CaAg3Al2 (space group #65); r²SCAN+D3(BJ)-ATM; average DOS within approximately ±0.2 eV of the Fermi level 0.317 states/eV per atom
BaNiCuSi (space group P63mc); WC; average DOS within approximately ±0.2 eV of the Fermi level 0.551 states/eV per atom
BaSrPtBr (space group #11); r2SCAN meta-GGA; average DOS within approximately ±0.2 eV of the Fermi level 0.374 states/eV per atom
HgSb2 (space group I4122); optB88-vdW; average DOS within approximately ±0.2 eV of the Fermi level 0.302 states/eV per atom
ScHfIrPd (space group F-43m); HSE06 hybrid DFT; average DOS within approximately ±0.2 eV of the Fermi level 0.397 states/eV per atom; mean Fermi velocity ⟨vF⟩ 6.404 10⁵ m/s; G_Hill 46.92 GPa; Hill-averaged Young's modulus 128.9 GPa; c11 208.4 GPa; c12 151.2 GPa
TaNb2Mo5 (space group #139); HISS; average DOS within approximately ±0.2 eV of the Fermi level 0.441 states/eV per atom
MgTi3N (space group #221); DFT-LDA; average DOS within approximately ±0.2 eV of the Fermi level 0.578 states/eV per atom
Sc2RhNi (space group #123); HISS; average DOS within approximately ±0.2 eV of the Fermi level 0.367 states/eV per atom; mean Fermi velocity ⟨vF⟩ 6.835 10⁵ m/s
Ti2Nb2C3N (space group #65); HSE12s; average DOS within approximately ±0.2 eV of the Fermi level 0.258 states/eV per atom
TmBi2O4Br (space group #123), -1.5% biaxial strain in the (001) plane; PBEsol+U (remark: doubtful: the run may have ended in a false, metastable or unconverged electronic or spin state); average DOS within approximately ±0.2 eV of the Fermi level 0.596 states/eV per atom; spin polarization near the Fermi level -92.00 %; maximum spin magnetic moment on a single atom 1.823 μ_B
Si3C2 (space group Cm), +1.6% biaxial strain in the (001) plane; r²SCAN+D4; average DOS within approximately ±0.2 eV of the Fermi level 0.140 states/eV per atom
Ba2Cr2OSe2F2 (space group I4/mmm); r2SCAN meta-GGA (remark: not the ground state); average DOS within approximately ±0.2 eV of the Fermi level 0.298 states/eV per atom; spin polarization near the Fermi level 100 %